First-principles data

r2SCAN+rVV10 predicts that SiMe2(NMe2)2 adsorbed on bare monoclinic ZrO2(-111) (molecular adsorption, coverage 0.75 nm⁻²) has a shortest bond from adsorbate N to surface Zr of 2.54 Å, a maximum change in Si–N bond length upon adsorption of 0.077 Å, a maximum change in C–N bond length upon adsorption of 0.045 Å and a maximum change in C–H bond length upon adsorption of -0.011 Å.